DFT results

ilmenite-type zinc metastannate, O interstitial | r²SCAN with HSE06 band edges | no. of unpaired e⁻ (charge +2): 0.00 | no. of unpaired e⁻ (charge +1): 1 | no. of unpaired e⁻ (charge 0): 0.00 | no. of unpaired e⁻ (charge -2): 0.00
LiV2O4 in R-3m | r²SCAN+U | heat of formation: -2.49 eV atom⁻¹